LAK with a full core hole on r2SCAN geometries predicts that an O atom (neighbours Ga at 1.89 Å (which has 4 O), Ga at 1.91 Å (4 O), Zn at 2.11 Å (4 O), Zn at 2.20 Å (4 O)) in amorphous Ga-Zn-O with Ga:Zn = 2:1 (quenched structure 2, no defects, broadening of 1 eV, energy axis shifted so the ZnO peak matches experiment) (remark: such values missed their lab check; a learned potential made the glass) has a X-ray absorption onset E$_{onset}$ at the O K edge (0.25 Mb criterion) of 532.75 eV, an O K-edge XAS intensity-weighted average energy (IWAE, 528–548 eV) of 538.33 eV, a photon energy of the 1st of 2 absorption maxima at the oxygen K edge of 534.5 eV and a photon energy of O K-edge absorption peak 2 of 2 of 538.3 eV.

HSE06 ΔSCF on r2SCAN geometries gives an O atom (neighbours Ga at 1.84 Å (which has 4 O), Zn at 1.90 Å (4 O), Zn at 1.92 Å (5 O)) in amorphous Ga-Zn-O with Ga:Zn = 1:1 (quenched structure 4, no defects) (remark: not checked against measurements; a learned potential made the glass) an O 1s chemical shift in binding energy, referenced to the average of all O sites in the defect-free film of -0.04 eV.

HSE gives the complex formed by an O-site vacancy and substitutional Ga on the Mg site in rock-salt magnesium oxide (charge 0, spin 1/2, about C4v symmetry, nucleus: O with 6 Mg at 2.10 to 2.12 Å, 3.5 Å from the atom with the most spin, mean of 4 alike) a ¹⁷O HFC principal value A$_{ii}$ (lowest in magnitude) of -3.54 MHz, a ¹⁷O principal hyperfine coupling constant (middle by magnitude) of -3.58 MHz, an oxygen-17 hyperfine interaction tensor eigenvalue farthest from zero of -6.33 MHz and a core-polarization contribution to the ¹⁷O isotropic hyperfine coupling constant of 0.55 MHz.

HSE gives substitutional vanadium on the Al site in sapphire (alumina) (total magnetic moment 1 μB for q = +1 and 2 μB for q = 0) a (+1/0) CTL above the VBM of 2.68 eV and a (+1/0) CTL below the CBM of 5.44 eV.

r²SCAN gives the 18 non-hydroxyl O atoms (those within 4 Å of the defect) at an O vacancy holding two H (charge +2; as one H on metal and a hydroxyl; the missing O was bonded to 3 In; nearest metals In at 1.9 Å, In at 2.2 Å, In at 2.7 Å, In at 3.1 Å and In at 3.3 Å) in amorphous In-Zn-O with In:Zn = 5:1 (remark: not checked against measurements; a learned potential made the glass; without the cell's charged background, about 0.2 eV higher per unit of positive charge) a mean O 1s binding energy shift in the initial-state approximation, relative to the same atoms without the defect of 0.17 eV.

DD-r2SCAN predicts that an Al-site vacancy in zinc-blende aluminum arsenide (total magnetic moment 2 μB for q = -1 and 1 μB for q = -2) (remark: the spin is unsure) has a configuration coordinate displacement ΔQ for the -1/-2 transition of 3.43 amu^½ Å and a max. atomic displacement, -1/-2 of 0.31 Å.

r2SCAN on HSE06 geometries gives the complex formed by substitutional Sc on the Hf site and substitutional C on the O site in monoclinic hafnium oxide (charge 0, spin 1/2, on the O site with 3 Hf at a mean 2.08 Å, about C1 symmetry, nucleus: O with 4 Hf at 2.16 to 2.24 Å, 2.64 Å from the atom with the most spin) an oxygen-17 quadrupole coupling constant (QCC) of -1.04 MHz and a spin-up minus spin-down electron count in the atom's Voronoi cell of 0.030 electrons.

transition-state theory with Eckart tunneling on ωB97M-V//ωB97X-D3(BJ) gives the gas-phase ligand exchange InF3 + Si(CH3)3(N(CH3)2) → In(N(CH3)2)F2 + SiF(CH3)3 (remark: not checked against measurements; overstated, as the saddle lies below the reactants) a log10 of the high-pressure-limit rate constant (cm³ molecule⁻¹ s⁻¹) at 100 °C of -9.6, a log10 of the high-pressure-limit rate constant (cm³ molecule⁻¹ s⁻¹) at 200 °C of -9.9, a log10 of the high-pressure-limit rate constant (cm³ molecule⁻¹ s⁻¹) at 300 °C of -10.8 and a log10 of the high-pressure-limit rate constant (cm³ molecule⁻¹ s⁻¹) at 400 °C of -11.5.

r2SCAN+rVV10//rev-vdW-DF2 gives Cl-precovered Ru(0001) (5.9 Cl per nm²) with adsorbed RuCl4 (1.02 nm² cell) (remark: the same calculation in rev-vdW-DF2 missed its lab check on clean surfaces; an adsorbed state may be short-lived; may be bound too weakly, as this method favours another spin) a surface binding energy of the adsorbate, E$_{b}$ (negative if bound) of -3.09 eV.

HSE predicts that the complex formed by substitutional Hf on the Zr site and substitutional C on the O site in monoclinic zirconia (charge +3, spin 1/2, on the O site with 3 Zr at a mean 2.09 Å, about C1 symmetry, nucleus: O with 4 Zr at 2.10 to 2.32 Å, 4.22 Å from the atom with the most spin) has a ¹⁷O HFC principal value A$_{ii}$ (lowest in magnitude) of -4.85 MHz, a ¹⁷O principal hyperfine coupling constant (middle by magnitude) of -4.93 MHz, an oxygen-17 hyperfine interaction tensor eigenvalue farthest from zero of -11.4 MHz and a core-polarization contribution to the ¹⁷O isotropic hyperfine coupling constant of 1.58 MHz.

r²SCAN gives a freestanding 1.3-nm-thick (0001)-oriented thin film of tantalum nitride (P$\bar{6}$m2) (9-atomic-layer slab, Ta termination on both surfaces, ordered H overlayer adsorbed on the upper one at a coverage of 6.7 atoms/nm², 300 K, current ∥ [11$\bar{2}$0], atomic-sphere projection) (remark: a slightly lower magnetic state may exist) a proportion of the total ballistic conductance G$_{bal}$ in atomic plane 6 from the top (a plane of nitrogen) of 0.2 %, a proportion of the total ballistic conductance G$_{bal}$ in atomic plane 7 from the top (a plane of tantalum) of 7.0 %, a proportion of the total ballistic conductance G$_{bal}$ in atomic plane 8 from the top (a plane of nitrogen) of 3.3 % and a proportion of the total ballistic conductance G$_{bal}$ in atomic plane 9 from the top (a plane of tantalum) of 75.8 %.

r2SCAN on r2SCAN+rVV10 geometries predicts that a surface O atom (bonded to C and Si, and to Hf of the adsorbate; 0.8 Å below the adsorbate-free surface's top heavy atom) beside intact adsorbed HfCl4 on α-cristobalite SiO$_{2}$(101) surface with 4.9 OCH$_{3}$ groups per nm² (0.61 nm⁻² coverage) has an O Bader charge (ground state) of -1.38 e and a Bader charge on core-ionised O, counting the hole's positive charge of -0.80 e.

r²SCAN predicts that an O atom (bonded to 2 In and 2 Zn; 2.61 Å from the defect) at an O vacancy holding one H (charge -1; as H on metal; the missing O was bonded to 2 In and 1 Zn; nearest metals Zn at 1.9 Å, In at 2.1 Å, In at 2.2 Å, Zn at 2.6 Å and Zn at 2.9 Å) in amorphous In-Zn oxide (In:Zn = 1:3) (remark: not checked against measurements; a learned potential made the glass; it may ionize in a larger cell; metals trap two of the electrons, and in HSE06 such forms are almost never as stable as charge +1; without the cell's charged background, about 0.2 eV higher per unit of positive charge; with the core hole its sign may differ) has an initial-state O 1s binding energy relative to the average for oxygen in the defect-free film of -0.13 eV and an initial-state chemical shift of the O 1s XPS binding energy from the same atom's defect-free value of -0.03 eV.

PBEsol ΔSCF on r2SCAN+rVV10 geometries gives a Cl atom (in Cl4Ta; bonded to Ta, and to 2 Ru of the surface) of reacted TaCl5 (split into Cl4Ta (on Al and Ru) and Cl (on Al and Ru)) on bare RuAl(110) (coverage 1.00 per nm²) (remark: not checked against measurements; other products may be lower) a ΔE$_{B}$(Cl 2p3/2) + Φ(adsorbate-free surface), relative to the average over 5 Cl bonded to Ta in gaseous TaCl$_{5}$ of -2.33 eV.

HSE06 on r2SCAN geometries predicts that an In atom (neighbours O at 2.06, 2.07, 2.12, 2.28 and 2.51 Å; nearest metal Ga at 2.90 Å; 4.53 Å from the defect) at an O vacancy with one H 2.9 Å away (charge 0; as H on metal; the missing O was bonded to 3 In; the metals nearest to the vacant site are In at 2.1 Å, In at 2.5 Å, In at 2.6 Å, Ga at 2.7 Å and Ga at 3.1 Å) in amorphous phase of In-Ga-Zn-O with 2:1:3 cation stoichiometry (remark: not checked against measurements; a learned potential made the glass; the structure isn't a minimum in HSE06; it may ionize in a larger cell; this method's Ga and In couplings were 30 to 70% too small in two measured radicals; the isotropic part lacks core polarization; this form is never the stable one in HSE06) has a ¹¹⁵In Fermi contact hyperfine coupling of 59.3 MHz, a principal ¹¹⁵In hyperfine coupling constant of least magnitude of 58.6 MHz, a middle eigenvalue of the In-115 hyperfine matrix (ordered by magnitude) of 58.7 MHz and an A$_{max}$(¹¹⁵In) (hyperfine principal value of largest magnitude) of 60.6 MHz.

r2SCAN-D4//ωB97X-D3(BJ) gives the oxidative addition of PH$_{3}$ to Pt(CH$_{3}$)$_{2}$(cod) in the gas phase, giving PtH(CH$_{3}$)$_{2}$(PH$_{2}$)(cod) (cod: 1,5-cyclooctadiene) (remark: the same calculation in ωB97M-V missed its lab check on activation energies) an enthalpic barrier at 298 K from infinitely separated reactants along the singlet reaction path of 77.0 kJ/mol.